DFT results

amorphous Si3N4 with 4.3 NH2 and 4.3 NH per nm², HfI4 adsorbed on a full inhibitor layer of acetylacetone (enol) (bound by Hacac + NH2* → C5H7O2* + NH3; 3.4 per nm²), less one molecule per cell,, 1.16 nm² cell; transition-state theory on r2SCAN+rVV10 (remark: not checked against measurements; one patch of a glass that a learned potential made; the slab has a lower form; with estimated vibrations); Arrhenius activation energy of molecular desorption at 250 °C 1.62 eV; log10(A_des / s⁻¹) for molecular desorption at 250 °C 18.2; base-10 logarithm of the rate constant for desorption of the intact molecule in s⁻¹ at 150 °C -1.1; base-10 logarithm of the rate constant for desorption of the intact molecule in s⁻¹ at 250 °C 2.6; base-10 logarithm of the rate constant for desorption of the intact molecule in s⁻¹ at 350 °C 5.1
O-terminated TiN(111) with 1 ML O on the sites of the next N layer and H on 1/3 of the O atoms, pyridine adsorbed, slab cell with a surface area of 0.93 nm²; transition-state theory on rev-vdW-DF2//r2SCAN+rVV10 (remark: not checked against measurements); Arrhenius activation energy of molecular desorption at 250 °C 0.69 eV; base-10 logarithm of the rate constant for desorption of the intact molecule in s⁻¹ at 150 °C 8.2; base-10 logarithm of the rate constant for desorption of the intact molecule in s⁻¹ at 250 °C 9.8; base-10 logarithm of the rate constant for desorption of the intact molecule in s⁻¹ at 350 °C 10.8; base-10 logarithm of the rate constant for desorption of the intact molecule in s⁻¹ at 450 °C 11.6
a-HfO2 with an OH site density of 6.7 sites/nm², trichloro(cyclopentadienyl)hafnium adsorbed on a full inhibitor layer of (dimethylamino)trimethylsilane (bound by SiMe3(NMe2) + H* → SiC3H9* + C2H7N; 2.5 per nm²), less one molecule per cell,, slab cell with a surface area of 1.19 nm²; transition-state theory on ωB97M-V//r2SCAN+rVV10 (remark: not checked against measurements; one patch of a glass that a learned potential made; with estimated vibrations); Arrhenius activation energy of molecular desorption at 250 °C 1.56 eV; base-10 logarithm of the rate constant for desorption of the intact molecule in s⁻¹ at 150 °C 1.4; base-10 logarithm of the rate constant for desorption of the intact molecule in s⁻¹ at 250 °C 4.9; base-10 logarithm of the rate constant for desorption of the intact molecule in s⁻¹ at 350 °C 7.3
a-SiO2 with an OH site density of 4.1 sites/nm², MoCl5 adsorbed on a full inhibitor layer of phenylphosphonic acid (bound by PhPO3H2 + OH* → PC6H6O3* + H2O; 3.4 per nm²), slab cell with a surface area of 1.45 nm²; transition-state theory on HSE06-D3(BJ)//r2SCAN+rVV10 (remark: not checked against measurements; one patch of a glass that a learned potential made; the slab has a lower form; with estimated vibrations); Arrhenius activation energy of molecular desorption at 400 °C 0.61 eV; base-10 logarithm of the rate constant for desorption of the intact molecule in s⁻¹ at 250 °C 10.6; base-10 logarithm of the rate constant for desorption of the intact molecule in s⁻¹ at 400 °C 11.9; base-10 logarithm of the rate constant for desorption of the intact molecule in s⁻¹ at 550 °C 12.8